With r2SCAN+rVV10, we obtain for ZrRuF8 in No. 2 an average volume per atom of 12.9 A^3/atom.

Calculations on LiAlHO in Cm with r2SCAN+rVV10 yield an average volume per atom of 9.1 A^3/atom.

Calculations on CaFe2N3 in Cmc21 with r²SCAN yield an average volume per atom of 12.5 A^3/atom.

Calculations on AgPS4 in No. 2 with rev-vdW-DF2 yield an average volume per atom of 25.4 A^3/atom.